At the SCAN0 level, MgCdZnSe3 in P63mc (at 6 GPa) shows a calculated minimum direct band gap of 3.291 eV and a median optical transition energy of 7.949 eV.